Cs2AuNb2Cl5 [I4/mmm] by r²SCAN+rVV10 => maximum spin polarization of the current over all directions 0.0 %, maximum altermagnetic splitting ΔE_max 0.00 eV, mean altermagnetic spin-splitting energy ⟨ΔE⟩ 0.000 eV, energy gain of the most stable altermagnetic configuration over the lowest non-altermagnetic one -27.0 meV per magnetic atom
KHgScTe3 [R3m] by r²SCAN+rVV10 => formation energy from the elements -1.01 eV atom⁻¹